{"compound": "orthorhombic GaKTe2", "space_group": "Cccm", "method": "DFT-r2SCAN", "remark": "doubtful", "hole effective mass (harmonic mean over directions) [mₑ]": 0.923}
{"compound": "CdV2O6", "space_group": "Amm2", "method": "OFR2", "remark": "doubtful", "hole effective mass (harmonic mean over directions) [mₑ]": 1.951}
{"compound": "Sn3SiS4Se4", "space_group": "P2/m", "system": "+1.5% biaxial strain in the (100) plane", "method": "r2SCAN+D3(BJ)", "hole effective mass (harmonic mean over directions) [mₑ]": 1.060, "energy difference ΔE with respect to the unstrained lattice [meV/atom]": 5.068, "mean biaxial stress (tension positive) [GPa]": 2.274}
{"compound": "monoclinic C10H6Ga2F4N4", "space_group": "C2/m", "method": "HISS", "remark": "doubtful", "hole effective mass (harmonic mean over directions) [mₑ]": 2.777}